| Crystal | Space group | Theory | Effective mass of electrons [m₀] |
|---|---|---|---|
| CaSnTe2 | R-3m | rSCAN | 0.22 |
| CaGeI4 | C2/m | r2SCAN | 0.39 |
| YAgSe2 | P-3m1 | LDA | 0.35 |
| IrO4P | I41md | WC | 0.57 |